r²SCAN+rVV10 with HSE06 band edges predicts that the tetragonal Ta₃B₂ (100)/tetragonal InGaAs₂ (100) [zincblende (110)] interface (remark: this method failed a lab check: a barrier's change between two metals on one substrate) has an electron barrier of -0.20 eV and a hole barrier of 0.76 eV.